At the PBE0-D3(BJ) level, the gas-phase reaction WO2(OtBu)2 → WO2(OtBu) + OtBu (remark: not checked against measurements) shows a bond dissociation enthalpy at 298 K of 447.2 kJ mol⁻¹ and a molar reaction entropy Δ_rS_m at 298 K and 1 bar of 212 J/(mol K).

According to r2SCAN, an O atom (bonded to 1 In, 1 Ga and 1 Zn; 3.34 Å from the defect) at an O vacancy (charge +2; the missing O was bonded to 2 In and 2 Zn; nearest metals In at 2.0 Å, Zn at 2.5 Å, In at 2.6 Å, Zn at 3.1 Å and Zn at 3.3 Å) in low-density amorphous structure of InGaZnO4 at 5.53 grams per cubic centimetre (remark: not checked against measurements; a learned potential made the glass; includes a lasting rearrangement of the glass; without the cell's charged background, about 0.2 eV higher per unit of positive charge; with the core hole its sign may differ) has an initial-state O 1s binding energy relative to the average for oxygen in the defect-free film of -0.01 eV and an initial-state ΔBE(O 1s) vs. the same atom without the defect of -0.13 eV.

According to RPBE on rescaled rev-vdW-DF2 geometries, inward diffusive transport of oxygen at the aluminum termination of θ-CuAl2(001) (1.4 O atoms/nm², from the lowest-energy site within 2.15 Å below the surface to the lowest-energy site at a depth of 2.15–5 Å) (remark: not checked against measurements) has an energy barrier for the entire pathway, neglecting zero-point vibrational energy of 1.09 eV.

According to PBEsol, wurtzite AlN co-doped with Mg (16.7% of cation sites) and Zr (16.7% of cation sites) ((0001) monodomain film, in-plane biaxial strain +1%, a single quasi-random Al32Mg8Zr8N48 configuration) (remark: not checked against measurements) has an elastic stiffness coefficient c11 (Voigt notation) of 279 GPa, an elastic stiffness coefficient c12 (Voigt notation) of 130 GPa, an elastic stiffness coefficient c13 (Voigt notation) of 119 GPa, an elastic stiffness coefficient c33 (Voigt notation) of 183 GPa and an elastic stiffness coefficient c44 (Voigt notation) of 96 GPa.

According to PBEsol, migration of the B_C–V_C pair in 3C-carborundum (F-43m, No. 216) (path: the lowest for long-range travel, charge +1) (remark: not checked against measurements) has a ΔP_min, lowest principal value of the transition-state elastic dipole tensor less the orientational average of the ground-state one (P > 0 for expansion) of -10.0 eV, a middle principal value of the elastic dipole difference between the transition state and the orientational average of the ground state, positive for expansion of -5.1 eV and a highest principal value of the activation elastic dipole tensor (saddle point minus orientation-averaged ground state, positive for expansion) of 26.1 eV.

At the r2SCAN level, an O atom (bonded to 1 In and 3 Zn; 2.13 Å from the defect) at interstitial H (charge -1; as a hydroxyl; nearest metals Zn at 2.4 Å, In at 2.5 Å, Zn at 2.6 Å, In at 2.6 Å and Zn at 2.8 Å) in amorphous ternary oxide containing indium and zinc in a mole ratio of 1 to 3 (remark: such values missed their lab check; a learned potential made the glass; metals trap two of the electrons, and in HSE06 such forms are almost never as stable as charge +1; includes a lasting rearrangement of the glass) shows a ¹⁷O quadrupolar coupling constant C_Q of -2.04 MHz and an asymmetry parameter of the nuclear quadrupole interaction of 0.14.

According to HSE06 ΔSCF on r2SCAN geometries, an As-vacancy complex in diamond cubic elemental silicon (charge +1, atom: As with 3 Si at 2.41 Å, part of the defect) (remark: such values missed their lab check; one k-point can split like atoms by about 0.3 eV) has an As 3d binding energy minus that of arsenic substituting for silicon in charge state +1 of -1.05 eV.

According to RPBE//r2SCAN+rVV10, the etch step (*N)2(*NH)Sn(NH2) + HF(g) + H2O(g) → (*N)2(*NH)SnF + H2O(g) + NH3(g) (HF replacing NH2, with H2O as the proton's relay; Sn in place of the reacting Si atom) on β-Si3N4(0001) with 6.0 NH2 and 6.0 NH per nm² (1.50 nm² cell) (remark: not checked against measurements) has a coadsorption energy E_coads of both reactant molecules (negative = bound) of -0.79 eV, a net energy change from isolated reactants to isolated products of -0.83 eV, an energy change on forming the adsorbed products from the separated reactants of -1.13 eV and an E_des (both gaseous products together) of 0.30 eV.